antipolar Pbca polymorph of ZrO<sub>2</sub> containing 6.25% lanthanum in its cation sublattice and 3.12% hydrogen in its anion sublattice, fully relaxed Zr<sub>30</sub>La<sub>2</sub>O<sub>62</sub>H<sub>2</sub> supercell, one special quasi-random structure by HSE06 on r²SCAN+rVV10 geometries (remark: not checked against measurements) → E − E_Pca2_1 -1.2 meV per formula unit